Calculated properties

crystal	case	method	result
gaseous SbMe2(NCO)⁻	doublet, anion of: (isocyanato)dimethylantimony	ωB97X-D3(BJ)	central atom–ligand distance d(Sb–C) 2.153 Å; Sb–N distance 2.758 Å; C-Sb-C bond angle 94 deg; angle subtended at Sb by C and N 80 deg
gaseous Sb(vinyl)2⁺	singlet, cation of: divinylantimony	ωB97X-D3(BJ)	central atom–ligand distance d(Sb–C) 2.058 Å; C-Sb-C bond angle 99 deg
gaseous SbMe3	name: trimethylantimony	ωB97X-D3(BJ)	central atom–ligand distance d(Sb–C) 2.141 Å; C-Sb-C bond angle 95 deg
gaseous SbMeCl2	-	PBE0-D3(BJ)	coordination bond length Sb-C, central atom to ligand 2.136 Å; coordination bond length Sb-Cl, central atom to ligand 2.351 Å; IAO atomic charge at the Sb centre 0.98 e; QTAIM charge on the central Sb 1.43 e